Computed values

1. low-density non-crystalline InGaZnO₄ (mass density 5.53 g/cm³), O atom (neighbours Ga at 1.76 Å (which has 4 O), Ga at 1.79 Å (4 O)), quenched sample no. 5, free of defects, convolved with a 1 eV broadening function, energies calibrated on the observed peak of ZnO: r2SCAN with a full core hole (remark: not checked against measurements; a learned potential made the glass) peak absorption cross section at the oxygen K edge (1st peak out of 2) 1.06 Mb, σ_peak (O K-edge, 2nd of 2 peaks) 0.40 Mb
2. non-crystalline Ga-Zn oxide of metal composition Ga:Zn = 5:1, O atom (of a hydroxyl; neighbours Ga at 1.86 Å (which has 4 O), Ga at 1.90 Å (5 O); H at 0.983 Å; 0.98 Å from the defect) at interstitial H (charge +1; as a hydroxyl; nearest metals Ga at 2.4 Å, Ga at 2.6 Å, Ga at 2.6 Å, Ga at 2.8 Å and Ga at 3.4 Å), 1 eV broadening applied, energy calibrant: measured ZnO peak: r2SCAN with half a core hole (remark: not checked against measurements; a learned potential made the glass; includes a lasting rearrangement of the glass) σ_abs at the only O K-edge peak 1.54 Mb
3. amorphous indium gallium zinc oxide with an atomic ratio of In:Ga:Zn = 1:1:4, O atom (neighbours Zn at 2.00 Å (which has 4 O), Zn at 2.00 Å (5 O), In at 2.08 Å (5 O), Ga at 2.15 Å (5 O)), quenched sample no. 6, free of defects, convolved with a 1 eV broadening function, energies calibrated on the observed peak of ZnO: LAK with a full core hole on r2SCAN geometries (remark: not checked against measurements; a learned potential made the glass) peak absorption cross section at the oxygen K edge (1st peak out of 2) 0.97 Mb, σ_peak (O K-edge, 2nd of 2 peaks) 0.56 Mb
4. amorphous In-Ga oxide (In:Ga = 2:1), O atom (neighbours In at 2.06 Å (which has 5 O), In at 2.15 Å (6 O), In at 2.20 Å (6 O), In at 2.36 Å (6 O)), defect-free, quenched sample 3, 1 eV broadening, energy scale calibrated to ZnO's measured peak: r2SCAN with a full core hole (remark: not checked against measurements; a learned potential made the glass) peak absorption cross section at the oxygen K edge (1st peak out of 3) 1.03 Mb, σ_peak (O K-edge, 2nd of 3 peaks) 0.66 Mb, photoabsorption cross-section σ at the 3rd of 3 O K-edge peaks 0.85 Mb
5. non-crystalline In-Zn oxide of metal composition In:Zn = 2:1, O atom (of a hydroxyl; neighbours In at 2.22 Å (which has 6 O), In at 2.25 Å (6 O), In at 2.37 Å (6 O); H at 0.983 Å; 0.98 Å from the defect) at interstitial H (charge +1; as a hydroxyl; nearest metals In at 2.7 Å, In at 2.8 Å, Zn at 2.8 Å, In at 2.9 Å and In at 3.1 Å), 1 eV broadening applied, energy calibrant: measured ZnO peak: r2SCAN with half a core hole (remark: not checked against measurements; a learned potential made the glass) peak absorption cross section at the oxygen K edge (1st peak out of 2) 0.83 Mb, σ_peak (O K-edge, 2nd of 2 peaks) 1.49 Mb
6. non-crystalline Ga-Zn oxide of metal composition Ga:Zn = 1:1, O atom (neighbours Ga at 1.90 Å (which has 4 O), Zn at 2.01 Å (4 O), Zn at 2.06 Å (4 O), Zn at 2.12 Å (4 O)), quenched sample no. 8, free of defects, convolved with a 1 eV broadening function, energies calibrated on the observed peak of ZnO: LAK with a full core hole on r2SCAN geometries (remark: not checked against measurements; a learned potential made the glass) peak absorption cross section at the oxygen K edge (1st peak out of 2) 1.54 Mb, σ_peak (O K-edge, 2nd of 2 peaks) 0.76 Mb
7. non-crystalline Ga-Zn oxide of metal composition Ga:Zn = 1:2, O atom (neighbours Ga at 1.82 Å (which has 4 O), Zn at 1.95 Å (4 O), Zn at 1.96 Å (4 O)), quenched sample no. 5, free of defects, convolved with a 1 eV broadening function, energies calibrated on the observed peak of ZnO: r2SCAN with half a core hole (remark: not checked against measurements; a learned potential made the glass) peak absorption cross section at the oxygen K edge (1st peak out of 2) 1.36 Mb, σ_peak (O K-edge, 2nd of 2 peaks) 0.62 Mb
8. non-crystalline In-Zn oxide of metal composition In:Zn = 1:2, O atom (neighbours Zn at 1.93 Å (which has 4 O), Zn at 1.96 Å (4 O), In at 2.22 Å (6 O), In at 2.32 Å (5 O)), quenched sample no. 1, free of defects, convolved with a 1 eV broadening function, energies calibrated on the observed peak of ZnO: r2SCAN with half a core hole (remark: not checked against measurements; a learned potential made the glass) peak absorption cross section at the oxygen K edge (1st peak out of 4) 1.03 Mb, σ_peak (O K-edge, 2nd of 4 peaks) 0.96 Mb, photoabsorption cross-section σ at the 3rd of 4 O K-edge peaks 0.82 Mb, O K-edge absorption cross section at the 4th of 4 peaks 0.48 Mb